Calculated properties

[PBEsol] orthorhombic ScPb2NbO6 in Pmm2, orthorhombic, ε_biax = -1% in the (010) plane: a-axis lattice constant = 3.962 Å, b-axis lattice constant = 8.116 Å, lattice parameter c = 4.190 Å, crystallographic density D_x = 7.990 g/cm3, avg. NN distance r_NN = 2.036 Å, minimum first-shell distance around O = 1.830 Å